First-principles data

Calculations on Ag₂SiO₃ (Cmc2₁) with a learned potential, harmonic, on a structure that the potential relaxed and DFT didn't yield a lowest zone-center optical phonon frequency (MLIP, imaginary shown as negative) of 39 cm^-1, a highest Γ-point phonon frequency without LO-TO splitting (machine-learning potential) of 1005 cm^-1, a phonon ω_min over cell-doubling q (ML potential, < 0 if imaginary) of 24 cm^-1, a largest imaginary phonon frequency from a machine-learning potential (given as negative, 0 if none) of 0 cm^-1, a MLIP maximum phonon frequency of 1050 cm^-1 and an average vibrational frequency calculated with a machine-learned force field of 360 cm^-1.
With r²SCAN+rVV10, we obtain for LiSnP (R3̄m) a rigidity modulus of 35 GPa and a Young modulus of 84 GPa.
With r2SCAN, we obtain for Zr₄NiCu (I422) a theoretical density of 7.23 g/cm^3, a decomposition energy ΔEd (compound minus competing phases) of 15 meV/atom, an atomisation energy per atom of 5.42 eV per atom and a DOS(EF) of 0.93 per eV per atom.
With r²SCAN+U, we obtain for Mg₈V₅O₁₆ (Cm) a rigidity modulus of 97 GPa and a Young modulus of 236 GPa.
With r2SCAN, we obtain for Ca4Cu (C2/m) a λep⟨(ħω)²⟩ with the r²SCAN functional of 28 meV² and an ω_log (r2SCAN) of 8.9 meV.
Calculations on sphalerite-type CdTe with derived from AMSET without the carriers' screening of phonons (r²SCAN's bands fitted to HSE06's, with spin-orbit coupling), and from the phonons' Boltzmann equation (r²SCAN+rVV10) yield a ZT_max (n-type, T = 600 K, κph scaled from 300 K) of 0.116.
Calculations on tausonite (SrTiO₃) with DD-RSH-CAM with spin-orbit coupling yield a theoretical DD-RSH-CAM direct–fundamental gap difference Eg,dir − Eg of 0.42 eV.
Calculations on delafossite CuRhO₂ with r2SCAN yield a κL along a at 300 K (BTE, r2SCAN) of 77.47 W/(m·K), a r2SCAN lattice thermal conductivity κL in the b direction at 300 K from the phonon Boltzmann equation of 77.47 W/(m·K), a c-axis phonon thermal conductivity κph at T = 300 K (Boltzmann transport equation, r²SCAN meta-GGA) of 77.95 W/(m·K), a phonon mean-free-path at a normalised accumulated thermal conductivity of 0.5 at 300 K (Peierls–Boltzmann equation, r²SCAN) of 107.0 nm, a direction-averaged phonon thermal conductivity of the isotopically pure crystal at 300 K from the Boltzmann transport equation with r2SCAN of 79.90 W/(m·K) and a relative weight of four-phonon processes in the scattering of heat-conducting phonons at 300 K (r2SCAN Boltzmann transport) of 20.5 %.
Calculations on wurtzite MgTe (P6₃mc) with HSE06, of the electrons alone, at long wavelengths yield a n_max − n_min of 0.021 and a refr. index of 2.230.
With r²SCAN+rVV10, we obtain for n = 3 Ruddlesden–Popper Sr₄Ti₃O₁₀ a net spin moment of 0.0 μB/atom.
With r²SCAN+rVV10, we obtain for a (100)-oriented InTe surface (Fm3̄m) a workfunction of 4.5 eV.
With anisotropic Eliashberg theory in r²SCAN, we obtain for Mg3NiSi3 (C2/m) a superconducting transition temperature from anisotropic Eliashberg theory in r2SCAN, including any correction for spin-orbit coupling of 0.5 K.
With r2SCAN, we obtain for a (101)-oriented ordered Hf₀.₈₇₅Zr₀.₁₂₅O₂ surface (P1̄) an E_surf of 1.5 J/m^2.
With r2SCAN, we obtain for Nb₃As (Pm3̄n) a net spin moment of 0.0 μB/atom.
With r2SCAN, we obtain for a (011̄2)-oriented BaPb(BO₃)₂ surface (R3̄) an E_surf of 0.7 J/m^2.
With HSE06, we obtain for Na₅AgI₄ (I4/mmm) a theoretical min. direct gap of 2.08 eV.
Calculations on LiAlAs₂O₇ (C2) with r²SCAN+rVV10 yield a bulk modulus of 123 GPa.
Calculations on NaScGe₂O₆ (C2/c) with r2SCAN (remark: with a line 83% as strong at 790 cm⁻¹) yield a frequency of the strongest IR mode between 770 and 1250 cm⁻¹ of 830 cm^-1.
Calculations on ottemannite Sn₂S₃ with r²SCAN+rVV10 yield a theoretical density of 4.66 g/cm^3, a decomposition energy ΔEd (compound minus competing phases) of -2 meV/atom and an atomisation energy per atom of 3.73 eV per atom. When Sn2S3 (Pnma) is measured, the density is 4.806 g/cm³ (ottemannite, calculated from X-ray cell).
Calculations on a (0001)-oriented Ti₄GaC₂ surface (P6₃/mmc) with r²SCAN+rVV10 yield a workfunction of 4.8 eV.
With a fit to the RPA's screening (on r²SCAN's bands), we obtain for orthorhombic Cu₂ZnSiSe₄ a screening wavenumber of 1.25 Å⁻¹.
With r2SCAN, we obtain for a (101̄)-oriented Ti₅Os surface (C2/m) an E_surf of 2.1 J/m^2.
With r2SCAN, we obtain for CaTiN₂ (P4/nmm) an electronic contribution to the dielectric constant from r2SCAN of 7.41.
With r2SCAN, we obtain for a (213̄0)-oriented Hf₉Mo₄Co surface (P6₃/mmc) (no spin) an E_surf of 2.4 J/m^2.